CSi7 (space group P-4m2) / PET-OMAD-S (machine-learned potential) / bulk modulus B<sub>0</sub>: 105 GPa
KTe<sub>6</sub>U<sub>2</sub> (space group #71) / HSE06 / net magnetization: 0.40 μB per atom
Ba<sub>4</sub>LiMg<sub>3</sub> (space group #123) / HSE06 / lowest optical phonon frequency at Γ (imaginary shown as negative): 32.66 cm^-1
Co<sub>2</sub>InMn (space group #225) / optB88-vdW / E<sub>form</sub>: 0.08 eV/atom